compound  system  method  remark  result
initially bare W(110), after adsorbing 3.5 O per nm²  removal of one surface atom as W(g), 0.85 nm² cell  RPBE//r2SCAN+rVV10  not checked against measurements; an upper bound  energy of removal at the most favourable site found, using surface ligands where any are needed 9.08 eV
gaseous ZnMe2(py)⁺  doublet, cation of: dimethyl(pyridine)zinc  ωB97X-D3(BJ)  -  maximum Hirshfeld α − β electron population of any one Me ligand 0.69; Hirshfeld spin population on the pyridine ligand 0.01